Calculated properties

Calculations on the step Al(CH₃CH(CH₂)CH₃)I2* → AlI₂* + CH₃CH(CH₂)CH₃* on the Al/Sc-terminated Al₃Sc(111) surface with RPBE//rev-vdW-DF2 yield an energy barrier for the surface reaction from the adsorbed initial state of 1.18 eV and a transition-state energy relative to the gas-phase reactant of 0.22 eV.
Calculations on tricarbonyl(1,3-cyclohexadiene)ruthenium adsorbed on amorphous SiO2 with 4.1 OH per nm² (1.45 nm² cell) with r2SCAN+rVV10 (remark: one patch of a glass that a learned potential made; the slab has a lower form) yield a dipole moment change per cell upon adsorption (positive end outward = positive) of 0.18 e Å, a zero-point vibrational energy correction to E_ads of 0.05 eV and a harmonic adsorption entropy at 250 °C and 1 bar of -212 J/(mol K).
With r²SCAN, we obtain for an In atom (bonded to 5 O; 3.89 Å from the defect) at an O vacancy holding two H (charge 0; as two H on metals; the missing O was bonded to 2 In and 1 Ga; nearest metals Ga at 1.7 Å, In at 2.0 Å, In at 2.4 Å, Ga at 3.3 Å and Zn at 3.8 Å) in amorphous InGaZnO4 of low density (4.75 g/cm³) (remark: such values missed their lab check, which had only other elements; a learned potential made the glass) a C_Q (e²qQ/h) of ¹¹⁵In of 227 MHz and an electric field gradient asymmetry parameter of 0.54.
Calculations on IrBr₃ (iridium bromide) [C2/m, monoclinic] with rev-vdW-DF2 (remark: not checked against measurements; has imaginary modes) yield a ΔH_f(298 K) from Ir(s) and Br₂(g, 1 bar), harmonic approximation of -0.486 eV per atom.
Calculations on the reaction Al(CH3CH(CH2)CH3)3Br* + TiBr3* → Al(CH3CH(CH2)CH3)2Br* + Ti(CH3CH(CH2)CH3)Br3* on Al-terminated γ-TiAl(110) with optB88-vdW//rev-vdW-DF2 (remark: the same calculation in rev-vdW-DF2 missed its lab check) yield an activation energy E_a (reference: reactants adsorbed separately) of 0.71 eV.
With r2SCAN-D4//ωB97X-D3(BJ), we obtain for the gas-phase dissociative ionization e⁻ + WCp2 → WCp⁺ + Cp + 2 e⁻ (remark: not checked against measurements; a ground state's spin is unsure) a thermochemical threshold at 0 K of 11.92 eV.
Calculations on bromine atom bound to the bare ruthenium(0001) surface (surface coverage 0.99 /nm²) with r2SCAN+rVV10 yield a net Bader charge of the adsorbate of -0.36 e, a work function shift upon adsorption of -0.17 eV and a size of the Hirshfeld-partitioned spin moment on the adsorbed species of 0.00 Bohr magnetons.
With binary-encounter-Bethe (BEB) theory on Hartree-Fock orbitals with an ωB97M-V threshold, we obtain for gaseous GeCl2(NMe3) (name: dichloro(trimethylamine)germanium) (remark: not checked against measurements) a peak electron-impact TICS of 19.8 Å² and a peak position of the electron-impact ionization cross section of 71 eV.
With ωB97X-D3(BJ), we obtain for gaseous AlMe2(NHtBu) (name: (tert-butylamido)dimethylaluminium) a zero-point energy of 5.743 eV.
Calculations on the gas-phase reaction Al(OiPr)3 + NH3 → Al(NH2)(OiPr)2 + iPrOH with CCSD(T)//PBE0-D3(BJ) (remark: not checked against measurements) yield a reaction enthalpy at 298 K of 48.5 kJ/mol.
Calculations on the reaction O-H* + Hf(MeCp)2Me(OMe) → O-Hf(MeCp)2(OMe)* + CH4 (Hf(MeCp)2Me(OMe) = methoxo(methyl)bis(methylcyclopentadienyl)hafnium) on amorphous MoO₃ surface bearing 4.1 OH groups per square nanometer, a model of the native oxide on Mo metal (in-plane cell area 1.46 nm²) with HSE06-D3(BJ)//r2SCAN+rVV10 (remark: r2SCAN+rVV10 missed its lab check on barriers; from a constrained structure, not a true saddle; one patch of a glass that a learned potential made) yield an apparent activation energy relative to the separated reactants of 0.06 eV.
Calculations on a C atom (in C4H12NSi; bonded to 3 H and N; one of 2 alike) of the adsorbed product of the step SiMe2(NMe2)2 → SiMe2(NMe2)* + NMe2* on bare (100) face of TiN (at a coverage of 0.86/nm²) with r2SCAN+rVV10 (remark: the product may have lower forms) yield a minimum bond distance r_min(C–H) of 1.09 Å, a maximum C–H bond length of 1.10 Å, a bonded C–N distance of 1.47 Å and a vertical distance above the highest heavy atom of the adsorbate-free surface of 2.8 Å.